Compound  Space group  Case  Theory  Remark  Result
cubic BN  #216  migration of the Fe interstitial, zinc-blende, 2+ charge state  hybrid DFT (HSE06)  At the highest saddle the closed shell isn't the lowest electronic state  3D migration barrier 3.70 eV
GaP  -  migration of the He interstitial, zinc-blende, neutral charge state  DFT (r2SCAN)  -  3D migration barrier 0.78 eV
ZrO2  -  migration of the Ru interstitial, monoclinic, 1+ charge state, unpaired electrons: 1  RPA+ on r2SCAN's orbitals  this method missed its lab check  E_m in the (1 0 0) plane 3.05 eV
N-Nb2O5  -  O diffusion via vacancies, ion charge: -2, path: the easiest  r2SCAN on a learned potential's paths  -  E_mig 0.59 eV